Computed values

According to r2SCAN+U+rVV10, monoclinic Gd2Mo3O12 has a B0 of 81 GPa.